DFT results

| crystal | case | functional | remark | electron affinity [eV] |
|---|---|---|---|---|
| BiTeI (bismuth telluroiodide) | sheet, +1.5% biaxial strain in its plane | DFT-LDA | doubtful | 4.30 |